DFT (LDA) run on hcp Rh (space group P63/mmc), (0001) surface, 10.8 Å film finished: DOS near EF (about ±0.2 eV) = 1.660 states/eV per atom
DFT (LDA) run on ReCoP (010) (space group Pnma), t_film = 3.8 Å finished: DOS near EF (about ±0.2 eV) = 1.016 states/eV per atom
DFT-PBEsol run on AlCu (space group P21/m), (010) surface, 8.1 Å film (remark: doubtful) finished: DOS near EF (about ±0.2 eV) = 0.361 states/eV per atom
DFT-PBE run on TiCrN2 (space group P4/mmm) finished: DOS near EF (about ±0.2 eV) = 0.310 states/eV per atom, Fermi velocity averaged over the Fermi surface = 5.824 10⁵ m/s, spin polarization P close to the Fermi level = -18.58 %, highest spin magnetic moment among all atomic sites = 2.538 μB
DFT-PBEsol run on NiCdSn2 (space group P-3m1), (10-10) surface, 7.3 Å film finished: DOS near EF (about ±0.2 eV) = 0.559 states/eV per atom
DFT-PBEsol run on Co2NiAl (space group I4/mmm) finished: DOS near EF (about ±0.2 eV) = 1.161 states/eV per atom, Fermi velocity averaged over the Fermi surface = 2.285 10⁵ m/s, spin polarization P close to the Fermi level = -63.84 %, highest spin magnetic moment among all atomic sites = 1.174 μB
DFT-PBE run on AgNiAl (110) (space group I4mm), t_film = 8.5 Å finished: DOS near EF (about ±0.2 eV) = 0.455 states/eV per atom
DFT-r2SCAN run on PtNiGeSi (100) (space group Pmn21), t_film = 7.0 Å finished: DOS near EF (about ±0.2 eV) = 0.448 states/eV per atom
DFT (LDA) run on Ti, (001)-oriented film, ≈12 Å thick, Ti → Ag substitution at the outermost Ti sites finished: DOS near EF (about ±0.2 eV) = 1.165 states/eV per atom
DFT-PBEsol run on CoNiSi4, (11-20) film, about 9 Å thick ({110} on the underlying cubic axes), with Ir for the outermost Co finished: DOS near EF (about ±0.2 eV) = 0.336 states/eV per atom
DFT-r2SCAN run on orthorhombic FeB4 (010), t_film = 10.5 Å finished: DOS near EF (about ±0.2 eV) = 0.237 states/eV per atom
DFT-r2SCAN run on PdNiGeSi (010) (space group Pmn21), t_film = 17.2 Å finished: DOS near EF (about ±0.2 eV) = 0.386 states/eV per atom
PBE+D3 run on CuSn4 (110) (space group Ccce), t_film = 5.6 Å (remark: doubtful) finished: DOS near EF (about ±0.2 eV) = 0.399 states/eV per atom
r²SCAN+rVV10 run on TaPbS2 (space group P63/mmc) (remark: doubtful) finished: DOS near EF (about ±0.2 eV) = 0.325 states/eV per atom
PBE+D3(BJ) run on AgAl (space group P-6m2) finished: DOS near EF (about ±0.2 eV) = 0.258 states/eV per atom, Fermi velocity averaged over the Fermi surface = 9.949 10⁵ m/s
vdW-DF-C09 run on orthorhombic Ag3Sn (100), t_film = 9.5 Å finished: DOS near EF (about ±0.2 eV) = 0.266 states/eV per atom
DFT-PBE run on HfZrN2 (space group P4/mmm) finished: DOS near EF (about ±0.2 eV) = 0.309 states/eV per atom, Fermi velocity averaged over the Fermi surface = 10.08 10⁵ m/s
DFT (LDA) run on HfTiSi2 (space group P21/m), (010) surface, 7.4 Å film finished: DOS near EF (about ±0.2 eV) = 0.600 states/eV per atom
DFT-PBE run on Ta2AsP (100) (space group Imm2), t_film = 8.4 Å finished: DOS near EF (about ±0.2 eV) = 0.550 states/eV per atom
DFT-r2SCAN run on Ru (0001), t_film = 6.4 Å finished: DOS near EF (about ±0.2 eV) = 0.864 states/eV per atom
DFT-PBEsol run on CoRu (space group Cmcm) finished: DOS near EF (about ±0.2 eV) = 1.263 states/eV per atom, Fermi velocity averaged over the Fermi surface = 2.572 10⁵ m/s
RPBE run on HfTi2N3 (space group Immm), (001) surface, 4.6 Å film finished: DOS near EF (about ±0.2 eV) = 0.534 states/eV per atom
revPBE run on MoReS3Se (space group Pm), 2D form, 1 layer thick finished: DOS near EF (about ±0.2 eV) = 0.521 states/eV per atom
DFT-PBEsol run on Ge3C (space group R3m), (11-20) surface, 5.5 Å film finished: DOS near EF (about ±0.2 eV) = 0.463 states/eV per atom